Calculated properties

## wurtzite GaN [P63mc], K on Ga's site, charge -1, spin 1/2, about Cs symmetry, nucleus: K with 5 N at 2.33 to 3.12 Å, part of the defect, 2.33 Å from the atom with the most spin
HSE06 results
remark: the isotropic part lacks core polarization
Fermi contact hyperfine coupling of ³⁹K: 12.2 MHz
b for ³⁹K (A∥ = a + 2b): 6.68 MHz

## zincblende Ge₀.₅Si₀.₅, Sc dopant on a Si site
r2SCAN results
remark: this charge state isn't settled
Q_Bader(Sc), q = 0: 1.50 e
Q_Bader(Sc), q = -1: 1.52 e

## isolated system of one neutral rhenium atom and one neutral osmium atom, energies in the center-of-mass system, collision at zero impact parameter, lowest state found
scalar-relativistic MP2 results
remark: not checked against measurements; lacks spin-orbit coupling, which matters here
minimum interatomic separation R_min in a collision at 100 eV: 1.204 Å

## tetragonal MgF₂, Mn dopant on a Mg site, under the most favourable growth conditions for the dopant, Δμ_Mn = 0 eV and Δμ_Mg = -2.68 eV relative to the elemental phases
r2SCAN with HSE06 band edges results
remark: not checked against measurements
formation energy at the VBM for charge state +1: -3.53 eV
formation energy at the VBM for charge state 0: 0.15 eV
formation energy at the VBM for charge state -1: 9.96 eV
formation energy with the Fermi level at midgap: 0.15 eV